Calculated properties

Compound & Symmetry & Theory & Formation energy [eV per atom] \\
\hline
BaMg2Ag4 & I4/mmm & DFT-r2SCAN & -0.21 \\
BaPdTe & P-6m2 & PET-MAD-S 1.6 (machine-learned potential) & -1.38 \\
MoSi$_{3}$C$_{4}$ & P3m1 & MACE-MPA-0 (machine-learned potential) & -0.07 \\
LuScAs2O8 & I-4 & DFT-HSE06 & -2.39 \\
Ba$_{2}$SrSb$_{2}$AsP$_{3}$ & Cm & DFT-r2SCAN & -0.77 \\
Cd2HfO4 & C2/m & DFT-HSE06 & -2.08 \\
CdNbPd2 & P4/mmm & DFT-HSE06 & -0.46 \\
NaZnIrH6 & F-43m & SCAN & -0.22 \\